First-principles data

Task: estimate the r2SCAN result for a (100) slab of RhEuGe3 (I4mm, no. 107) (top layer RhEuGe3, then RhEuGe3).
Answer: tensile surface stress averaged over directions 1.7 N/m

Task: estimate the r²SCAN+rVV10 result for a (20-1) slab of Ti2TeSe6 (C2/m, no. 12) (top layer 3 Se, then Ti2Te).
Answer: surface energy 0.15 J/m²

Q: What does r2SCAN give for the (100) surface of YAgSb2 (P4/nmm) (ending in YAgSb2 over YAgSb2)?
A: The surface energy is 0.96 J/m².

Q: What does r2SCAN give for a (001) slab of tetragonal chromium monoboride (top layer Cr, then B)?
A: The work function is 4.10 eV.
Experimentally, CrB (Cmcm) has a work function of 3.02 eV (extrapolated to 0 K from linear high-temperature dependence).

Task: estimate the HSE06 result for the point defect H(i) in RhYLa2O6 (P2_1/c, no. 14).
Answer: transition level above valence band (+1/0) 2.21 eV, transition level below conduction band (+1/0) 1.42 eV, transition level above valence band (0/-1) 2.39 eV and transition level below conduction band (0/-1) 1.24 eV

Task: estimate the r2SCAN result for a (100) slab of perovskite-type Rh3ScB (top layer ScRh, then Rh2B and, on the other side, top layer Rh2B, then ScRh).
Answer: mean surface energy 2.23 J/m² and mean tensile surface stress averaged over directions 1.6 N/m

Task: estimate the HSE06 result for a (010) slab of ordered GeSe0.75S0.25 (Pmn2_1, no. 31) (top layer Ge2SeS, then Ge2Se2, from the bulk band edges).
Answer: ionization energy 4.67 eV

Q: What does HSE06 give for O on Se's site in YScO2Se (P21/m)?
A: The transition level above valence band (0/-1) is 2.96 eV and the transition level below conduction band (0/-1) is 0.29 eV.

Q: What does r2SCAN give for a (100) slab of InCu2La2 (P4/mbm, no. 127) (top layer half a plane of In, then Cu)?
A: The tensile surface stress averaged over directions is 0.7 N/m.

Q: What does r2SCAN give for a self-trapped hole (STH) in Ga2CuAgSe4 (I-4, no. 82) (remark: no self-trapped carrier was found)?
A: The trapping energy is 0.00 eV.

Q: What does r²SCAN+rVV10 give for a self-trapped electron polaron in Mg2SrSb2 (P-3m1, no. 164) (remark: no self-trapped carrier was found)?
A: The trapping energy is 0.00 eV.

Task: estimate the HSE06 result for F on C's site next to N on C's site in 4H-SiC (P63mc).
Answer: binding energy (positive if they attract) (F_C(+1) + N_C(+1) → F_C–N_C(+2)) -0.26 eV, binding energy (positive if they attract) (F_C(-1) + N_C(+1) → F_C–N_C(0)) 1.22 eV and binding energy (positive if they attract) (F_C(-1) + N_C(+1) + e⁻ → F_C–N_C(-1)) 1.34 eV

Q: What does r²SCAN with HSE06 band edges give for the point defect Si(Sb) in lanthanum orthoantimonate (LaSbO4) (P2_1/c, no. 14) (remark: further charges may be stable)?
A: The emission width at 300 K (electron capture at charge 0) is 0.85 eV.

Q: What does r²SCAN+U give for a (001) slab of Ni2Te3O8 (C2/c, no. 15) (top layer O, then Te, from the bulk band edges)?
A: The ionization energy is 5.85 eV.

Task: estimate the r2SCAN result for a (100) slab of CuCaBaO3 (C2/m, no. 12) (top layer BaCaO2, then Cu2O2, from the bulk band edges).
Answer: electron affinity 1.37 eV

Q: What does r2SCAN give for 10H-ZnS (P63mc)?
A: The computed least direct gap is 2.72 eV.
Measurements on ZnS (sphalerite, F-43m) find a band gap of 3.8 eV (p-type).

Task: estimate the HSE06 result for a (0001) slab of tin sesquioxide (Sn2O3) (R-3, no. 148) (top layer Sn, then 3 O, from the bulk band edges).
Answer: ionization energy 5.48 eV

Task: estimate the r²SCAN+rVV10 with HSE06 band edges result for the point defect F(S) in ScBiS3 (P2_1/m, no. 11) (site 2e at 0.52 0.25 0.36).
Answer: transition level above valence band (+1/0) 1.80 eV and transition level below conduction band (+1/0) 0.01 eV

Q: What does r2SCAN give for the (100) surface of Cr3Ir (Pm-3n) (ending in half a plane of Cr over Cr2Ir)?
A: The outer atoms move out from slab middle (Cr) is 0.08 Å.

Task: estimate the r²SCAN+rVV10 with HSE06 band edges result for Pt vacancy in CsRbPtH2 (R3m) (in the growth that favours it most).
Answer: formation energy with Fermi level in mid gap 0.86 eV

Task: estimate the HSE06 result for the Si(In)–V(As) center in CuAu-type In0.5Ga0.5As (an ordered alloy).
Answer: net spin moment (charge +2) 0 μB

Q: What does r2SCAN give for Rh3P2 (P-4m2, no. 115)?
A: The formation energy is -0.76 eV per atom.

Task: estimate the r2SCAN result for a (10-1) slab of SnVNi2 (C2/m, no. 12) (top layer half a plane of Ni, then VSn).
Answer: tensile surface stress averaged over directions 0.5 N/m

Q: What does r2SCAN give for the neutral point defect V(O) in tetragonal strontium bismuth tantalate (site 4d at 0 0.5 0.25, O-rich)?
A: The formation energy is 4.31 eV.

Task: estimate the r²SCAN with HSE06 band edges result for the point defect Mo(Nb) in Nb2O13Se4 (Pc, no. 7) (site 2a at 0 0.0 0).
Answer: transition level above valence band (0/-1) 2.87 eV, transition level below conduction band (0/-1) 0.85 eV, transition level above valence band (-1/-2) 3.06 eV and transition level below conduction band (-1/-2) 0.66 eV

Q: What does r2SCAN give for the (110) surface of Li2ZnSiO4 (Pmn21) (ending in Zn over O)?
A: The outer atoms move out from slab middle (Zn) is -0.33 Å.

Task: estimate the r²SCAN with HSE06 band edges result for the point defect Si(P) in magnesium silicon phosphide (MgSiP2) (Pna2_1, no. 33) (site 4a at 0.1 0.15 0.4).
Answer: emission width at 300 K (electron capture at charge 0) 0.30 eV

Task: estimate the r2SCAN result for the neutral point defect V(Mg) in ordered Mg0.25Zn0.75S (Pm, no. 6) (Mg-rich).
Answer: change of net moment 0.0 μB

Q: What does r²SCAN with HSE06 band edges give for the point defect H(i) in copper zinc silicon sulfide (Cu2ZnSiS4) (Pc, no. 7) (in the growth that favours it most)?
A: The formation energy with Fermi level at valence band top (charge +1) is 0.76 eV, the formation energy with Fermi level at valence band top (charge 0) is 2.29 eV and the formation energy with Fermi level at valence band top (charge -1) is 3.39 eV.

Task: estimate the r2SCAN result for a (110) slab of pyrochlore dysprosium stannate (top layer half a plane of O, then half a plane of DySn, half a plane of O and DySnO3, from the bulk band edges) (remark: 4f levels left out).
Answer: ionization energy 6.47 eV

Q: What does r2SCAN give for ReSi (P213)?
A: The states at Fermi level with spin-orbit coupling is 0.69 per eV per atom.

Task: estimate the HSE06 result for the As(Ge)–As(Ge) center in rutile germanium dioxide (P4_2/mnm, no. 136) (remark: shallow levels aren't counted).
Answer: highest stable charge 2 e and lowest stable charge 0 e